We ran DFT-r2SCAN on the 193Ir nuclear gamma resonance (NGR) spectrum of Ti-Ru-Rh-Ir compound TiRuRhIr in Pmmm, no. 47 and found that its Mössbauer quadrupole splitting of iridium is -1.10 mm/s, its iridium electric field gradient (V_zz) is -6.42 ×10²¹ V/m² and its (V_xx − V_yy)/V_zz at the Ir site is 0.86. We ran DFT-r2SCAN on HfOsGe in P-62m and found that its (V_xx − V_yy)/V_zz at the Hf site is 0.45, its osmium electric field gradient (V_zz) is 13.1 ×10²¹ V/m² and its (V_xx − V_yy)/V_zz at the Os site is 0.20. We ran r²SCAN+U+rVV10 shifted to the HSE06 gap on W2K4OCl10 in I4/mmm, no. 139 and found that its optical constant n at 589 nm is 1.61. When the Ni_Mg defect in schafarzikite-type MgSb2O4 (Δμ at the growth limit of lowest defect ΔH_f) is calculated with r²SCAN with HSE06 band edges, the energy of formation for net charge +2 with the electron chemical potential at the VBM is -0.37 eV, the energy of formation for net charge +1 with the electron chemical potential at the VBM is -0.74 eV and the energy of formation for net charge 0 with the electron chemical potential at the VBM is 0.00 eV. We ran r²SCAN + SOC on the Mn-Ni-Pd compound MnNi2Pd in P4/mmm, no. 123 and found that its anisotropy constant K is -0.43 MJ/m³ and its magneto-crystalline anisotropy energy E_MCA is -0.044 meV per magnetic atom. We ran r²SCAN+rVV10 with HSE06 band edges on Fd-3m ZnGa2O4(110) with a Pbca ZnSb(010) overlayer (remark: this method missed its lab check) and found that its CBO (ZnSb − ZnGa2O4) is 0.23 eV. We ran r²SCAN+rVV10 on a film of P4_2/mnm MgF2(101) on I4_1/amd NbBO4(110) and found that its interface dipole is -1.87 eV. We ran r²SCAN + SOC on the cobalt nickel arsenide CoNi5As in P4/mmm, no. 123 and found that its anisotropy constant K is 0.89 MJ/m³ and its magneto-crystalline anisotropy energy E_MCA is 0.23 meV per magnetic atom. When Bi(0001) on SrO-ended SrTiO3(001) (cubic perovskite structure) is calculated with r²SCAN+rVV10, the vertical distance across the interface is 3.25 Å. We ran r²SCAN + SOC on Cr(PO4)F in P-1 and found that its anisotropy constant K is 0.061 MJ/m³ and its magneto-crystalline anisotropy energy E_MCA is 0.031 meV per magnetic atom. We ran DFT-r2SCAN on a-Bi0.58Al0.34Nb0.08Ox (remark: a learned potential made the glass) and found that its DC dielectric constant is 21.583. We ran r²SCAN+rVV10 with HSE06 band edges on Fm-3m PbSe(111) with a R-3 NiTiO3(0001) overlayer (remark: this method missed its lab check) and found that its CBO (NiTiO3 − PbSe) is 1.22 eV. We ran r²SCAN+rVV10 on a film of Immm Ti3B4(001) on P4_12_12 SiO2(001) (remark: this method failed a lab check: work of separation) and found that its ideal work of separation (W_sep) is 1.27 J/m². When the 193Ir nuclear gamma resonance (NGR) spectrum of Y-Ir-Al compound YIrAl4 in Pmma, no. 51 is calculated with DFT-r2SCAN, the Mössbauer quadrupole splitting of iridium is -2.03 mm/s, the iridium electric field gradient (V_zz) is -13.2 ×10²¹ V/m² and the (V_xx − V_yy)/V_zz at the Ir site is 0.13. We ran DFT-r2SCAN on a neutral Ru vacancy in Tb2Ru2O7 in Fd-3m (Ru-rich) (remark: ends as Tb on Ru's site beside a vacancy of Tb) and found that its E_f is 3.9 eV. We ran GW (G₀W₀@HSE06) on the calcium copper arsenide CaCuAs in P6_3/mmc, no. 194 and found that its calculated band gap is 0.9 eV. We ran DFT-r2SCAN on Ba2MgAu6Si in R-3m and found that its gold electric field gradient (V_zz) is -20.8 ×10²¹ V/m², its (V_xx − V_yy)/V_zz at the Au site is 0.40, its absolute value of the nuclear quadrupole coupling constant of gold is 275 MHz and its highest nuclear quadrupole resonance frequency of gold is 141 MHz. We ran DFT-r2SCAN on MgFe2Rh4Al in P4/mmm and found that its lowest volume plasmon energy E_p is 16.76 eV and its hyperbolic bandwidth is 0.00 eV. We ran DFT-r2SCAN on the 197Au Mössbauer spectrum of Pt3Cu2Au in Fddd and found that its Mössbauer quadrupole splitting of gold is 0.94 mm/s, its gold electric field gradient (V_zz) is 7.83 ×10²¹ V/m² and its (V_xx − V_yy)/V_zz at the Au site is 0.93. We ran r²SCAN + SOC on Ca2NiCoN2 in P42/mnm and found that its anisotropy constant K is 0.13 MJ/m³ and its magneto-crystalline anisotropy energy E_MCA is 0.073 meV per magnetic atom. We ran r²SCAN + SOC on holes in Ag4P2S7 in C2/c and found that its (PF/τ)_max (900 K) is 17 ×10¹⁰ W/(m K² s). When the barium iridium silicide BaIr3Si7 in R-3c, no. 167 is calculated with DFT-r2SCAN, the absolute value of the nuclear quadrupole coupling constant of iridium is 129 MHz and the highest nuclear quadrupole resonance frequency of iridium is 69.0 MHz. We ran DFT-r2SCAN on the yttrium ruthenium platinum silicide YRuPtSi2 in I-4m2, no. 119 and found that its platinum electric field gradient (V_zz) is 3.70 ×10²¹ V/m², its (V_xx − V_yy)/V_zz at the Pt site is 0.00, its silicon electric field gradient (V_zz) is -1.49 ×10²¹ V/m² and its (V_xx − V_yy)/V_zz at the Si site is 0.26. When the Pd-Pt-Au compound Pd6PtAu2 in C2/m, no. 12 is calculated with DFT-r2SCAN, the platinum electric field gradient (V_zz) is -0.85 ×10²¹ V/m², the (V_xx − V_yy)/V_zz at the Pt site is 0.38, the gold electric field gradient (V_zz) is -1.12 ×10²¹ V/m², the (V_xx − V_yy)/V_zz at the Au site is 0.13, the absolute value of the nuclear quadrupole coupling constant of gold is 14.7 MHz and the highest nuclear quadrupole resonance frequency of gold is 7.40 MHz. When the Nb-Ir-Pd compound Nb2IrPd in P4/mmm, no. 123 is calculated with DFT-r2SCAN, the absolute value of the nuclear quadrupole coupling constant of iridium is 91.2 MHz and the highest nuclear quadrupole resonance frequency of iridium is 45.6 MHz. When the Fe-Ir compound Fe5Ir in Cmmm, no. 65 is calculated with r²SCAN + SOC, the orbital magnetic moment of iridium with spins along the b axis is 0.058 μ_B and the Ir orbital moment for magnetization along the a axis is 0.073 μ_B. When CsCl4F in C2/m, no. 12 is calculated with r²SCAN+rVV10 shifted to the HSE06 gap, the constringence is 18. When CsIrP2O8 in R-3, no. 148 is calculated with DFT-r2SCAN, the calculated band gap with SOC is 0.07 eV. When the 193Ir nuclear gamma resonance (NGR) spectrum of Ba-Sr-La-Ir compound BaSr2LaIr in P4/mmm, no. 123 is calculated with DFT-r2SCAN, the Mössbauer quadrupole splitting of iridium is 3.54 mm/s, the iridium electric field gradient (V_zz) is 22.9 ×10²¹ V/m² and the (V_xx − V_yy)/V_zz at the Ir site is 0.00. Measurements on Mn2Si (phase not stated) find a Curie-Weiss temperature of -5 K. When the manganese silicide Mn2Si in I4/mmm, no. 139 is calculated with DFT-r2SCAN (remark: With all its spins parallel, the crystal lies 122 meV per spin above this order in r2SCAN, which is far less than in the model. So its spins don't follow the model, and none of these values can be relied on), the Curie-Weiss temperature θ_CW is -1880 K. When MgBe2S3 in Cc is calculated with DFT-r2SCAN (remark: signs depend on the cell's orientation), the linear electro-optic coefficient r11 is 0.28 pm/V, the linear electro-optic coefficient r62 is -0.19 pm/V, the linear electro-optic coefficient r42 is 0.08 pm/V and the linear electro-optic coefficient r51 is 0.08 pm/V. When Nb on W's site in Ca2MgWO6 in P21/c (in the growth that favours it most) is calculated with r²SCAN with HSE06 band edges, the defect formation energy E^f for a mid-gap Fermi level is 0.43 eV.